DFT results

C4BiSbO6 (No. 8) by OFR2 (remark: doubtful: it includes the strain energy of another functional's geometry) -> energy of mixing from C2BiO3 and C2SbO3 in the C2/m structure 2.721 meV/atom